[RPBE] Cu (#225), ordered alloy with Li on 1 of 16 Cu sites, charge-neutral Cu15Li supercell (Im-3m): average cell edge a reduced to the host unit cell = 3.677 Å